Computed values

HSE06+D3 predicts that ordered In0.25Ga0.75Se (R3m) has a theoretical direct gap Eg,dir of 1.487 eV.
HSE06+D3 predicts that SO2 (Aea2) (under uniaxial strain of -1% in the [010] direction) has a theoretical direct gap Eg,dir of 5.188 eV, a hole conductivity effective mass (directional harmonic mean) of 2.011 m_e, a strain energy of 0.130 meV/atom and a σ (uniaxial, tension positive) of -0.093 GPa.
revTPSS gives Sn2Ta2O7 (C2/m) a theoretical direct gap Eg,dir of 1.966 eV.
SCAN+rVV10 gives Pb2CdZnSe4 (Pm) a theoretical direct gap Eg,dir of 1.865 eV.
LC-ωPBE predicts that SiSe2 (C2) has a theoretical direct gap Eg,dir of 8.192 eV.
AM05 predicts that NaCuCdS2 (P3m1) (remark: doubtful: the gap is so narrow that the bands may be crossed or inverted) has a theoretical direct gap Eg,dir of 0.088 eV.
LMBJ predicts that SrTaH7 (P2_1/m) (pressure: 3 GPa) has a theoretical direct gap Eg,dir of 2.998 eV.
HSE06 gives RbInTe (Cmcm) (remark: doubtful) a theoretical direct gap Eg,dir of 0.234 eV.